{"compound": "C5H5ClIN", "space_group": "P21/m", "method": "r2SCANh", "theoretical band gap [eV]": 3.01}